DFT results

formula, space group, functional, result
AlCrSc₂C, P4/mmm, DFT (r2SCAN), "electrons per atom (filled shells, Sc 3d) 1.8; band centre from the Fermi level (filled shells, Sc 3d) -2.23 eV; electrons per atom (filled shells, Cr 3d) 4.9; band centre from the Fermi level (filled shells, Cr 3d) -2.14 eV; electrons per atom (filled shells, Al 3p) 2.6; band centre from the Fermi level (filled shells, Al 3p) -2.01 eV"
Ga₃Ag₂Ca, C2/m, DFT (r2SCAN), "electrons per atom (filled shells, Ag 4d) 9.8; band centre from the Fermi level (filled shells, Ag 4d) -5.26 eV; electrons per atom (filled shells, Ga 4s) 1.3; band centre from the Fermi level (filled shells, Ga 4s) -6.15 eV; electrons per atom (filled shells, Ga 4p) 2.4; band centre from the Fermi level (filled shells, Ga 4p) -3.28 eV"
Ti₃HfP, Pnma, DFT (r2SCAN), "electrons per atom (filled shells, Hf 5d) 3.1; band centre from the Fermi level (filled shells, Hf 5d) -1.56 eV; electrons per atom (filled shells, Ti 3d) 3.0; band centre from the Fermi level (filled shells, Ti 3d) -1.35 eV; electrons per atom (filled shells, P 3p) 3.9; band centre from the Fermi level (filled shells, P 3p) -4.36 eV"
C₁₄H₈ClCuN₅O₄, Cc, r2SCAN+rVV10, "electrons per atom (filled shells, Cu 3d) 9.2; band centre from the valence band top (filled shells, Cu 3d) -2.00 eV; electrons per atom (filled shells, C 2p) 2.7; band centre from the valence band top (filled shells, C 2p) -4.83 eV; electrons per atom (filled shells, O 2p) 4.7; band centre from the valence band top (filled shells, O 2p) -3.07 eV"
UCe₂K₃Se₆, C2/m, r2SCAN+rVV10, "electrons per atom (filled shells, K 3p) 6.0; band centre from the valence band top (filled shells, K 3p) -14.82 eV; electrons per atom (filled shells, Ce 5d) 1.7; electrons per atom (filled shells, Ce 4f) 1.2; band centre from the valence band top (filled shells, Ce 4f) -0.64 eV; electrons per atom (filled shells, U 6d) 1.9"
Nb₆Ta₃Ti, P2₁/m, DFT (r2SCAN), "electrons per atom (filled shells, Ti 3d) 2.8; band centre from the Fermi level (filled shells, Ti 3d) -1.14 eV; electrons per atom (filled shells, Ta 5d) 3.9; band centre from the Fermi level (filled shells, Ta 5d) -1.68 eV; electrons per atom (filled shells, Nb 4d) 4.3; band centre from the Fermi level (filled shells, Nb 4d) -1.65 eV"
BiGa₁₄In, Amm2, DFT (r2SCAN), "electrons per atom (filled shells, In 5s) 1.2; band centre from the Fermi level (filled shells, In 5s) -4.61 eV; electrons per atom (filled shells, In 5p) 1.6; band centre from the Fermi level (filled shells, In 5p) -3.75 eV; electrons per atom (filled shells, Ga 4s) 1.2; band centre from the Fermi level (filled shells, Ga 4s) -5.62 eV"
PdGe₂Te₄, R-3m, r2SCAN+rVV10, "electrons per atom (filled shells, Pd 4d) 9.1; band centre from the Fermi level (filled shells, Pd 4d) -4.07 eV; electrons per atom (filled shells, Ge 4s) 1.8; band centre from the Fermi level (filled shells, Ge 4s) -8.05 eV; electrons per atom (filled shells, Ge 4p) 2.3; electrons per atom (filled shells, Te 5s) 1.8"
T-gadolinium tantalate, -, DFT (r2SCAN), "electrons per atom (filled shells, O 2p) 4.9; band centre from the valence band top (filled shells, O 2p) -2.10 eV"
ZnAuCa₂, Amm2, DFT (r2SCAN), "electrons per atom (filled shells, Au 5d) 9.8; band centre from the Fermi level (filled shells, Au 5d) -4.88 eV; electrons per atom (filled shells, Zn 3d) 10; band centre from the Fermi level (filled shells, Zn 3d) -7.51 eV"
BiRhBa₂N, P4/mmm, r2SCAN+rVV10, "electrons per atom (filled shells, Bi 6p) 4.3; band centre from the Fermi level (filled shells, Bi 6p) -1.55 eV; electrons per atom (filled shells, N 2p) 4.1; band centre from the Fermi level (filled shells, N 2p) -3.88 eV"
AlHgTlCl₄, C2/m, r2SCAN+rVV10, "electrons per atom (filled shells, Cl 3p) 5.5; band centre from the valence band top (filled shells, Cl 3p) -2.81 eV"